First-principles data

Within r2SCAN, Y2CuC [C2/m, #12] (no spin) is found to have a ΔE_f of -0.3 eV per atom.
Within r2SCAN, Cs2SrSi4 [R3, #146] is found to have a net magnetization of 0.0 Bohr magnetons per atom.
Within r2SCAN+rVV10, Ti4CO2 [C2/m, #12] is found to have a theoretical band gap of 0.0 eV.
Within r2SCAN, Cm6NiTe2 [P-62m] is found to have a ΔE_f of -0.7 eV per atom.
NaMn6N9 [P-62m, #189] was studied in r2SCAN, where its volume equals 12 Å³/atom.
Within r2SCAN+U, Cu2FeAlO5 [P-1, #2] is found to have a mass density of 5.29 g/cc.
Within r2SCAN+U, SrTi11O20 [P-1, #2] is found to have a ΔE_f of -3.3 eV per atom.
Within r2SCAN, YRuVO6 [Pmna] is found to have a ΔE_f of -2.5 eV per atom.
Co2Fe6V3O16(PO4) [C2] was studied in r2SCAN+U, where its rigidity modulus equals 44 GPa and its modulus of elasticity equals 119 GPa.
MnHfN2 [P3m1] was studied in r2SCAN, where its largest atom-resolved magnetic moment equals 3.62 μB, its magnetisation μ_0M equals 0.00 T and its min(E_non-FM) − E_FM equals -333 meV per magnetic atom.
Within HSE06, BaMn3FeF11 [R3c] is found to have a largest atom-resolved magnetic moment of 4.25 μB, a magnetisation μ_0M of 0.50 T and a min(E_non-FM) − E_FM of -35 meV per magnetic atom.
Within r2SCAN, CrRu2Ir [Cmcm] is found to have a ΔE_f of -0.1 eV per atom.